Computed values

Within r2SCAN ΔSCF on r2SCAN+rVV10 geometries, a C atom (in C4H10AlO3; bonded to 3 H and C) of the adsorbed product of the step O-AlEt2* + O3 → O-AlEt(CH2CH2-OOOH)* (earlier: AlEt3 monomer binds at O-H and loses Et as C2H6) on hydroxylated α-Al₂O₃(0001) (15.3 bridging OH/nm²) (coverage 0.73 per nm²) (remark: its lab check passed, but had no case like this; the product may have lower forms) is found to have a BE(C 1s) relative to E_vac of the surface prior to adsorption (single-line experimental calibration) of 288.57 eV.
A C atom (bonded to 3 H and C) of intact adsorbed BuNH2 on SiO₂ (amorphous, 4.1 surface F per nm²) (coverage 0.69 per nm²) was studied in PBEsol ΔSCF on r2SCAN+rVV10 geometries (remark: its lab check passed, but had no case like this; one small patch, and a learned potential made the glass; the surface is metastable, as it has a lower form), where its BE(C 1s) relative to E_vac of the surface prior to adsorption (single-line experimental calibration) equals 290.76 eV.
A C atom (bonded to 3 H and C; one of 2 alike) of intact adsorbed SiH3(NEt2) on amorphous HfO₂ with 6.7 OH groups/nm² (coverage 0.84 per nm²) was studied in HSE06 ΔSCF on r2SCAN+rVV10 geometries (remark: its lab check passed, but had no case like this; one small patch, and a learned potential made the glass), where its BE(C 1s) relative to E_vac of the surface prior to adsorption (single-line experimental calibration) equals 289.47 eV.